With HSEsol, we obtain for a 2D sheet of ordered W0.5Mo0.5S2 (space group Cmm2) (3 layers) an ionization energy of 5.76 eV.